DFT results

Al4 Ir1 Si2 Sr1 in No. 123 was studied in r2SCAN meta-GGA, where its DOS at the Fermi level equals 0.22 per eV per atom.